First-principles data

When nitrogen in an interstitial position in molybdenite (MoS$_{2}$) (P6$_{3}$/mmc) is calculated with DD-RSH-CAM (remark: a lower state may be missing; this method missed its lab check), the transition level below conduction band (0/-1) is 0.71 eV.

We ran r²SCAN on HSE06 geometries on sulfur replacing oxygen adjacent to an oxygen-site vacancy in baddeleyite-type HfO$_{2}$ (charge +1, spin 1/2, on the O site with 3 Hf at a mean 2.08 Å and the O site with 3 Hf at a mean 2.08 Å, about C1 symmetry, nucleus: O with 4 Hf at 2.10 to 2.29 Å, 2.15 Å from the atom with the most spin) and found that its quadrupole coupling eQVzz/h of ¹⁷O is 0.81 MHz and its net spin on the atom (in its Voronoi cell) is 0.061 electrons.

When a random distribution of Cu on the Ti sublattice of TiN (Fm-3m) (concentration 6% on the titanium sublattice, 2.9 per 100 sites overall, frozen ions, orientationally averaged) is calculated with PBEsol + Kubo-Greenwood, the residual resistivity is 22.5 μΩ cm and the residual resistivity per defect concentration is 7.8 μΩ cm per % of sites.

When PtAl$_{2}$ (Fm-3m) (fluorite structure, [111] tension superimposed on a constant hydrostatic tension of 2 GPa, other stress components relaxed, stress and strain relative to the hydrostatic state) is calculated with r2SCAN, the transverse strain (along [1-10], at 15% tensile strain) is -5.0 %.

We ran r²SCAN on HSE06 geometries on gold replacing gallium in wurtzite GaN (charge 0, spin 1, about Cs symmetry, nucleus: N with 3 Ga at 1.88 to 1.93 Å and 1 Au at 2.12 Å, 2.12 Å from the atom with the most spin, mean of 2 alike) (remark: the ground state is unsure; in a test radical the isotropic part was over 25% off the all-electron value) and found that its isotropic ¹⁴N hyperfine coupling a is 6.04 MHz and its axial ¹⁴N hyperfine coupling b (A∥ = a + 2b) is 3.15 MHz.

We ran CCSD(T)//ωB97X-D3(BJ) on the gas-phase dissociation MoO2Cl(NMe2) → MoOCl(NMe2) + O (remark: not checked against measurements; some of this molecule's thresholds have a large triples correction; a ground state's spin is unsure) and found that its bond dissociation energy at 0 K is 6.69 eV.

We ran HSE06 (relaxed in HSE06) on a single O$_{2}$ molecule in an interstitial position in amorphous 5:1 Ga-Zn oxide (remark: a learned potential made the glass; not checked against measurements, and a related check on crystals missed) and found that its standard deviation over sites beside voids of the transition level (0/-2) is 0.11 eV, its standard deviation over sites beside voids of the transition level (0/-1) is 0.23 eV and its standard deviation over sites beside voids of the transition level (-1/-2) is 0.15 eV.

When the reaction Hf(NH2)(Cp)* → HfCp(NH)* + H* on Hf/N-terminated HfN(100) is calculated with optB88-vdW//rev-vdW-DF2 (remark: the same calculation in rev-vdW-DF2 missed its lab check; the barrier may be too low, as DFT didn't follow the whole path), the activation barrier from the adsorbed reactant is 0.75 eV.